At the PBE+D3(BJ) level, the neutral Se vacancy (VSe) (site 1 of 6) in Hf4 S1 Se6 Te1 in Pm, No. 6 (relative to the pure elements, supercell of 24 atoms) shows an E_form of 3.8 eV. At the PET-OMat-S (machine-learned potential) level, the neutral Te vacancy (VTe) in Pb1 S1 Sn1 Te1 in R3m, No. 160 (relative to the pure elements, supercell of 28 atoms) shows an E_form of 1.7 eV. At the MACE-MPA-0 (machine-learned potential) level, neutral interstitial Co (Co(i)) in Co3 Ni1 Si8 in I4/mmm, No. 139 (relative to the pure elements, supercell of 24 atoms) shows an E_form of 0.2 eV. At the PET-OMat-S+D3(BJ) (machine-learned potential) level, a neutral Se antisite on the S site (SeS) (site 1 of 2) in Hf3 S4 Se2 in P-3m1, No. 164 (relative to the pure elements, supercell of 36 atoms) shows an E_form of 0.6 eV. At the GGA-PBE level, neutral interstitial Si (Si(i)) in Ge1 N8 Si5 in Pm, No. 6 (relative to the pure elements, supercell of 28 atoms) shows an E_form of 3.2 eV. According to GGA-PBEsol, a neutral Bi antisite on the In site (BiIn) in Bi2 Ga2 In1 Sb1 in P3m1, No. 156 (relative to the pure elements, supercell of 24 atoms) has an E_form of 1.0 eV. At the GGA-PBEsol level, the neutral Al vacancy (VAl) (next to 3 N and 1 P) in Al3 N1 P2 in P3m1, No. 156 (relative to the pure elements, supercell of 24 atoms) shows an E_form of 4.5 eV. At the MACE-MPA-0 (machine-learned potential) level, a neutral Se vacancy (next to 2 Mo and 1 Nb) in Nb2WMoSe8 in Pmm2 (24-atom cell, from the pure elements) (remark: doubtful: it includes the strain energy of another functional's geometry) shows an E_form of 2.5 eV. According to r²SCAN, a neutral Si vacancy in TiSiGe in P2/c (24-atom cell, from the pure elements) (remark: doubtful: it includes the strain energy of another functional's geometry) has an E_form of 1.9 eV. At the GGA-PBEsol level, a neutral Al antisite on the Sb site (AlSb) in Al2 As1 Sb1 in R3m, No. 160 (relative to the pure elements, supercell of 28 atoms) shows an E_form of 2.4 eV. At the PBE+D3(BJ) level, the neutral S vacancy (VS) (next to 3 W) in S4 Ta1 W1 in P-6m2, No. 187 (relative to the pure elements, supercell of 24 atoms) shows an E_form of 3.8 eV. At the DFT-LDA level, the neutral Ga vacancy (VGa) (site 3 of 5) in As4 Ga5 In1 P2 in Pm, No. 6 (relative to the pure elements, supercell of 24 atoms) (remark: doubtful) shows an E_form of 3.3 eV. According to PET-OMat-S (machine-learned potential), the neutral Si vacancy (VSi) (site 5 of 5) in Co4 Ni1 Si10 in P-1, No. 2 (relative to the pure elements, supercell of 30 atoms) has an E_form of 2.0 eV. According to GGA-PBE, the neutral Al vacancy (VAl) (site 3 of 5) in Al10 Nb1 W1 in P312, No. 149 (relative to the pure elements, supercell of 36 atoms) has an E_form of 2.0 eV. At the PBE+D3(BJ) level, a neutral Cs vacancy in cubic CsO4Cl in F-43m (24-atom cell, from the pure elements) (remark: doubtful: it includes the strain energy of another functional's geometry) shows an E_form of 6.2 eV. At the r²SCAN level, a neutral Fe-on-Ni antisite (next to 4 Ni, 4 Pd and 4 Pt) in FePtPd2Ni4 in P4mm (32-atom cell, from the pure elements) shows an E_form of -0.4 eV. According to optB88-vdW, neutral interstitial Sn (Sn(i)) in S4 Sn1 Ta1 in P2/m, No. 10 (relative to the pure elements, supercell of 24 atoms) (remark: doubtful: it includes the strain energy of another functional's geometry) has an E_form of 0.9 eV. At the SevenNet-0 (machine-learned potential) level, a neutral monovacancy (VGe) (site 1 of 2) in 4H-Ge (relative to the pure elements, supercell of 32 atoms) shows an E_form of 1.1 eV. At the DFT-LDA level, neutral interstitial Pt (Pt(i)) in In7 Pt3 in Im-3m, No. 229 (In-rich environment, 40 atoms per supercell) (remark: doubtful: it includes the strain energy of another functional's geometry) shows an E_form of 2.2 eV. According to RPBE, a neutral N vacancy (next to 3 Hf and 3 Ta) in Hf2TaNbN4 in P3m1 (32-atom cell, from the pure elements) (remark: doubtful: it includes the strain energy of another functional's geometry) has an E_form of 3.0 eV. At the GGA-PBEsol level, a neutral In vacancy (site 2 of 2) in InGaAlSb3 in P1 (24-atom cell, from the pure elements) (remark: doubtful) shows an E_form of 2.0 eV. At the LAK level, the neutral In vacancy (VIn) (next to 4 P) in As2 Ga2 In3 P3 in Cm, No. 8 (relative to the pure elements, supercell of 30 atoms) (remark: doubtful: it includes the strain energy of another functional's geometry) shows an E_form of 4.8 eV. At the rev-vdW-DF2 level, the neutral Hf vacancy (VHf) in Hf1 Se4 Ta1 in P-3m1, No. 164 (relative to the pure elements, supercell of 24 atoms) shows an E_form of 6.2 eV. At the GGA-PBE level, neutral H in an interstitial position (H(i)) in anticotunnite Cs2Se (Cs-rich environment, 24 atoms per supercell) (remark: doubtful: it includes the strain energy of another functional's geometry) shows an E_form of 1.6 eV. At the SevenNet-l3i5+D3(BJ) (machine-learned potential) level, a neutral O vacancy (next to 2 Ga and 1 Sc) in ScGa3O6 in Cm (30-atom cell, from the pure elements) shows an E_form of 5.2 eV. According to GGA-PBEsol, the neutral C vacancy (VC) (site 2 of 4) in C4 Ge1 Si3 Sn2 in Cm, No. 8 (relative to the pure elements, supercell of 30 atoms) has an E_form of 1.0 eV. According to MACE-MPA-0 (machine-learned potential), the neutral S vacancy (VS) in S1 Se2 Sn3 in P-3m1, No. 164 (relative to the pure elements, supercell of 24 atoms) has an E_form of 1.4 eV. At the MACE-MPA-0 (machine-learned potential) level, a neutral Cd antisite on the Zr site (CdZr) in Cd1 N2 Zr1 in R-3m, No. 166 (relative to the pure elements, supercell of 28 atoms) shows an E_form of 5.8 eV. According to r2SCAN+D3(BJ)-ATM, a neutral Al vacancy in wurtzite AlN in P63mc (36-atom cell, Al-rich) has an E_form of 9.8 eV. At the PET-OMat-S (machine-learned potential) level, neutral H in an interstitial position (H(i)) in Ge3 Hf3 N8 in R3, No. 146 (relative to the pure elements, supercell of 28 atoms) shows an E_form of -0.1 eV. At the rSCAN level, a neutral Ge antisite on the Si site (GeSi) (next to 1 C) in C1 Ge1 Si2 in R3m, No. 160 (relative to the pure elements, supercell of 28 atoms) (remark: doubtful: it includes the strain energy of another functional's geometry) shows an E_form of 0.6 eV. According to MACE-MPA-0 (machine-learned potential), the neutral S vacancy (VS) (next to 4 Zn) in Cd1 S3 Zn2 in I-4m2, No. 119 (relative to the pure elements, supercell of 30 atoms) has an E_form of 3.8 eV.